| compound | symmetry | theory | E_form [eV atom⁻¹] |
|---|---|---|---|
| LuFeCoGe2 | I-4m2 | r2SCAN meta-GGA | -0.42 |